First-principles data

Within transition-state theory on PBEsol with r²SCAN+rVV10's prefactor, a Cu self-adatom on Cu(111) with 25 at.% Sn in the outermost layer (remark: not checked against measurements; the added element's arrangement is assumed) is found to have a rate constant k_hop(25 °C) per path, easiest direction of 180000 s⁻¹, a rate constant k_hop(100 °C) per path, easiest direction of 5.1e+06 s⁻¹, a rate constant k_hop(250 °C) per path, easiest direction of 2.2e+08 s⁻¹ and a rate constant k_hop(400 °C) per path, easiest direction of 1.8e+09 s⁻¹.